Computed values

HSE predicts that an In atom (bonded to 5 O at 2.09 to 2.33 Å; 3.8 Å from the defect's centre; 4.1 Å into the amorphous InGaZn4O7 from the interface) at a Zn vacancy with added H (charge +2; spin moment 1 μB; 2.5 Å into the amorphous InGaZn4O7 from the interface) in a stack of bilayer of a-HfO₂ on top of a-InGaZn₄O₇ (remark: one small model of the interface; includes a wider rearrangement of the stack; atoms move off their sites; the passivant doesn't stay bonded at the defect) has a q_IAO(In) in the ground state of 1.11 e.